BiCoO3 (Pnma)
functional: PBE+U
unit-cell parameter a: 5.691 Å
b-axis lattice constant: 7.921 Å
unit-cell parameter c: 5.354 Å

Cd₇SSe₂Te₄ (No. 8), -1.6% biaxial strain in the (001) plane
functional: DFT-PBE
unit-cell parameter a: 31.87 Å
b-axis lattice constant: 4.456 Å
unit-cell parameter c: 6.507 Å
crystallographic density Dx: 5.453 g/cm³
mean nearest-neighbor separation: 2.697 Å
shortest S–neighbor distance in the first coordination shell: 2.574 Å

ordered Sn₀.₂Si₀.₈ (No. 166)
functional: DFT-PBE
unit-cell parameter a: 4.029 Å
unit-cell parameter c: 49.59 Å
crystallographic density Dx: 3.302 g/cm³
mean nearest-neighbor separation: 2.411 Å
shortest Sn–neighbor distance in the first coordination shell: 2.534 Å
longest center-to-vertex distance in the Sn coordination polyhedron: 2.622 Å

ordered Zr₀.₅Ti₄.₅Ge₃ (No. 38), -1.6% biaxial strain in the (010) plane
functional: DFT-PBEsol
unit-cell parameter a: 5.096 Å
b-axis lattice constant: 13.39 Å
unit-cell parameter c: 7.341 Å
crystallographic density Dx: 6.350 g/cm³
mean nearest-neighbor separation: 2.559 Å
shortest Zr–neighbor distance in the first coordination shell: 2.681 Å

titanium vanadium oxide TiVO₄ (No. 31), +1.5% biaxial strain in the (001) plane
functional: DFT-PBEsol
unit-cell parameter a: 2.917 Å
b-axis lattice constant: 9.308 Å
unit-cell parameter c: 4.483 Å
crystallographic density Dx: 4.442 g/cm³
mean nearest-neighbor separation: 1.904 Å
shortest Ti–neighbor distance in the first coordination shell: 1.924 Å

Ca₂OF₂ (No. 65), at 3 GPa
functional: DFT (r2SCAN)
unit-cell parameter a: 3.563 Å
b-axis lattice constant: 12.86 Å
unit-cell parameter c: 2.993 Å
crystallographic density Dx: 3.249 g/cm³
mean nearest-neighbor separation: 2.286 Å
shortest Ca–neighbor distance in the first coordination shell: 2.192 Å

strontium lead zirconium oxide SrPbZr₂O₆ (No. 25)
functional: DFT-PBE
unit-cell parameter a: 4.158 Å
b-axis lattice constant: 8.349 Å
unit-cell parameter c: 4.272 Å
crystallographic density Dx: 6.420 g/cm³
mean nearest-neighbor separation: 2.162 Å
shortest Pb–neighbor distance in the first coordination shell: 2.518 Å

scandium barium bismuth oxide ScBa₂BiO₆ (No. 123), P4/mmm order with 33% unlike pairs
functional: DFT (r2SCAN)
unit-cell parameter a: 4.218 Å
unit-cell parameter c: 8.401 Å
crystallographic density Dx: 6.938 g/cm³
mean nearest-neighbor separation: 2.237 Å

tin silicide Sn₇Si₅ (No. 156), -1% biaxial strain in the (0001) plane
functional: DFT-PBE
unit-cell parameter a: 4.305 Å
unit-cell parameter c: 21.64 Å
crystallographic density Dx: 4.643 g/cm³
mean nearest-neighbor separation: 2.602 Å
shortest Si–neighbor distance in the first coordination shell: 2.369 Å
longest center-to-vertex distance in the Si coordination polyhedron: 2.636 Å

BiSb₃STe₅ (No. 160)
functional: PBE+D3(BJ)
unit-cell parameter a: 4.236 Å
unit-cell parameter c: 58.75 Å
crystallographic density Dx: 6.789 g/cm³
mean nearest-neighbor separation: 2.980 Å

ordered Sn₀.₇₅Ge₀.₂₅ (No. 115), -2.4% biaxial strain in the (001) plane
functional: DFT-PBE
unit-cell parameter a: 4.441 Å
unit-cell parameter c: 6.591 Å
crystallographic density Dx: 5.477 g/cm³
mean nearest-neighbor separation: 2.735 Å
shortest Sn–neighbor distance in the first coordination shell: 2.703 Å
longest center-to-vertex distance in the Sn coordination polyhedron: 2.830 Å

C40 CrSi₂
functional: DFT (r2SCAN)
unit-cell parameter a: 4.366 Å
unit-cell parameter c: 6.316 Å
crystallographic density Dx: 5.167 g/cm³
mean nearest-neighbor separation: 2.453 Å
shortest Si–neighbor distance in the first coordination shell: 2.452 Å
longest center-to-vertex distance in the Si coordination polyhedron: 2.525 Å
lab value: a = 4.428, c = 6.369 Å (hexagonal CrSi2 type, 300 K), density = 4910 kg/m³ (C40)

scandium indium aluminum nitride Sc₄InAlN₆ (No. 12), +1% uniaxial strain along [001]
functional: DFT-PBE
unit-cell parameter a: 16.33 Å
b-axis lattice constant: 3.176 Å
unit-cell parameter c: 5.576 Å
crystallographic density Dx: 4.955 g/cm³
mean nearest-neighbor separation: 2.201 Å
shortest Sc–neighbor distance in the first coordination shell: 2.182 Å

calcium zirconium cobalt silicide CaZrCo₄Si₄ (No. 12), -0.75% uniaxial strain along [010]
functional: DFT-PBEsol
unit-cell parameter a: 10.35 Å
b-axis lattice constant: 3.758 Å
unit-cell parameter c: 7.568 Å
crystallographic density Dx: 5.809 g/cm³
mean nearest-neighbor separation: 2.352 Å
shortest Zr–neighbor distance in the first coordination shell: 2.889 Å

chromium molybdenum nitride CrMoN₂ (No. 156)
functional: DFT-PBE
remark: doubtful
unit-cell parameter a: 2.791 Å
unit-cell parameter c: 10.86 Å
crystallographic density Dx: 7.981 g/cm³
mean nearest-neighbor separation: 2.086 Å
shortest N–neighbor distance in the first coordination shell: 2.041 Å
longest center-to-vertex distance in the N coordination polyhedron: 2.213 Å

indium gallium aluminum nitride In₂Ga₃Al₃N₈ (No. 6), -1% biaxial strain in the (001) plane
functional: DFT (r2SCAN)
unit-cell parameter a: 5.549 Å
b-axis lattice constant: 3.205 Å
unit-cell parameter c: 10.66 Å
crystallographic density Dx: 5.533 g/cm³
mean nearest-neighbor separation: 1.925 Å
shortest Al–neighbor distance in the first coordination shell: 1.866 Å

GeBi₂Ga₂Te₇ (No. 156), at 6 GPa
functional: r2SCAN+rVV10
unit-cell parameter a: 4.061 Å
unit-cell parameter c: 22.44 Å
crystallographic density Dx: 7.895 g/cm³
mean nearest-neighbor separation: 2.859 Å
shortest Bi–neighbor distance in the first coordination shell: 2.993 Å
longest center-to-vertex distance in the Bi coordination polyhedron: 3.167 Å

TiSiC2 (P3m1), +2% biaxial strain in the (0001) plane
functional: DFT-PBE
unit-cell parameter a: 3.314 Å
unit-cell parameter c: 5.034 Å
crystallographic density Dx: 3.467 g/cm³
mean nearest-neighbor separation: 1.933 Å
shortest C–neighbor distance in the first coordination shell: 1.886 Å
longest center-to-vertex distance in the C coordination polyhedron: 2.128 Å

cubic BaSnO₃, +1% uniaxial strain along [111]
functional: DFT-PBEsol
unit-cell parameter a: 4.135 Å
crystallographic density Dx: 7.140 g/cm³
mean nearest-neighbor separation: 2.236 Å
shortest Ba–neighbor distance in the first coordination shell: 2.912 Å
longest center-to-vertex distance in the Ba coordination polyhedron: 2.936 Å
mean transverse strain ε_trans: -0.236 %
lab value: unstrained BaSnO3 (cubic perovskite, Pm-3m): a = 4.115 Å, density = 7.23 g/cm³ (calculated from measured lattice constant)

Pu2C3-type La₂C₃, -1.5% uniaxial strain along [111]
functional: DFT-PBE
remark: doubtful: the cells may differ in a second way, such as a distortion that only some of them made, so their differences needn't come from the stated change
unit-cell parameter a: 8.818 Å
crystallographic density Dx: 6.082 g/cm³
mean nearest-neighbor separation: 1.871 Å
mean transverse strain ε_trans: 0.759 %
lab value: unstrained La2C3 (I-43d): density = 6.08 g/cm³; unstrained La2C3 (Pu2C3 type, I-43d): a = 8.819 Å

indium nitride InN
functional: DFT-PBEsol
unit-cell parameter a: 3.541 Å
unit-cell parameter c: 5.722 Å
crystallographic density Dx: 6.886 g/cm³
mean nearest-neighbor separation: 2.159 Å
lab value: a = 3.53 Å (300 K), density = 6.81 g/cm³ (298 K)

ScPb₂SbO₆ (No. 123)
functional: DFT-PBEsol
unit-cell parameter a: 5.720 Å
unit-cell parameter c: 4.069 Å
crystallographic density Dx: 8.446 g/cm³
mean nearest-neighbor separation: 2.159 Å
shortest Sc–neighbor distance in the first coordination shell: 2.034 Å
longest center-to-vertex distance in the Sc coordination polyhedron: 2.091 Å

ordered W₀.₅Mo₀.₅O₃ (No. 123)
functional: DFT (r2SCAN)
unit-cell parameter a: 3.801 Å
unit-cell parameter c: 7.602 Å
crystallographic density Dx: 5.682 g/cm³
mean nearest-neighbor separation: 1.899 Å
shortest Mo–neighbor distance in the first coordination shell: 1.896 Å
longest center-to-vertex distance in the Mo coordination polyhedron: 1.900 Å

Pb2HfTiO6 (P4/mmm), started as P4/mmm
functional: DFT (r2SCAN)
unit-cell parameter a: 4.049 Å
unit-cell parameter c: 8.017 Å
crystallographic density Dx: 9.310 g/cm³
mean nearest-neighbor separation: 2.145 Å
min. NN distance for Pb: 2.784 Å